First-principles data

r2SCAN gives Pb3SnSe4 (110) (P4/mmm) (9.1-Å-thick slab) an electron affinity of 3.6 eV.
PBEsol+D3(BJ) gives a two-dimensional structure of BiSb3Se4Te2 (Cm) (N = 2 layers) an electron affinity of 5.0 eV.
PBEsol predicts that FrPbBi (010) (Imm2) (14.3-Å-thick slab) has an electron affinity of 3.2 eV.
LDA gives Ga2AlPAs2 (010) (Imm2) (11.9-Å-thick slab) an electron affinity of 4.5 eV.
HSE06 gives HgZnSeTe (010) (Pmn21) (8.7-Å-thick slab) (remark: doubtful: this k-mesh is coarse for a metal) an electron affinity of 3.8 eV.
r2SCAN predicts that BaVF6 (11-20) (R-3) (3.7-Å-thick slab) has an electron affinity of 5.3 eV.
HSE06 predicts that NaRaIrH6 (110) (F-43m) (5.6-Å-thick slab) has an electron affinity of 1.1 eV.
N12 predicts that a two-dimensional structure of SrThBr6 has an electron affinity of 4.3 eV.
r²SCAN+D3(BJ) gives a two-dimensional structure of uranyl metaborate (C2/c) (layer number N = 1) an electron affinity of 5.4 eV.
PBEsol gives lead(II) sulfite (010) (P21/m) (10.6-Å-thick slab) an electron affinity of 3.1 eV.
rev-vdW-DF2 predicts that a sheet of HfZrS4 (C2/m) (2 layers) has an electron affinity of 5.5 eV.
r2SCAN predicts that CsK2Br3 (010) (Immm) (13.7-Å-thick slab) has an electron affinity of 1.1 eV.
PBEsol predicts that cesium auride oxide (10-10) (P63/mmc) (13.4-Å-thick slab) has an electron affinity of 1.6 eV.
HSE06 predicts that ZnVO3 (010) (Cmcm) (20.3-Å-thick slab) has an electron affinity of 3.8 eV.
HISS gives tetragonal lithium yttrium fluoride (101) (9.3-Å-thick slab) (remark: doubtful: the cell's symmetry or starting geometry may have kept it from a lower structure) an electron affinity of 1.0 eV.
PBEsol predicts that scheelite-type cesium pertechnetate (001) (7.0-Å-thick slab) has an electron affinity of 3.6 eV.
HSE06 predicts that PtGeTe (010) (Pca21) (6.3-Å-thick slab) has an electron affinity of 4.5 eV.
LDA gives a two-dimensional structure of bismuth diselenide (C2/m) (layer number N = 1) an electron affinity of 4.5 eV.
LDA predicts that a two-dimensional structure of Hf4ZrS4Se6 (Cm) (N = 2 layers) has an electron affinity of 5.4 eV.
r2SCAN predicts that Al2BP2As (100) (I-4m2) (3.6-Å-thick slab) has an electron affinity of 3.4 eV.
PBEsol gives GeSi2 (001) (Pmna) (11.0 Å slab, dangling bonds saturated with H) an electron affinity of 3.9 eV.
PBEsol predicts that σ-nickel diphosphate (010) (9.8-Å-thick slab) (remark: not the ground state) has an electron affinity of 6.0 eV.
r²SCAN+D3(BJ) gives a two-dimensional structure of ZrSnS2Se2 (C2/m) (layer number N = 1) an electron affinity of 6.2 eV.
HISS+SOC predicts that α-sodium monouranate (100) (14.2-Å-thick slab) (remark: doubtful: the k-points may have missed a band edge, or a crossing of bands) has an electron affinity of 3.0 eV.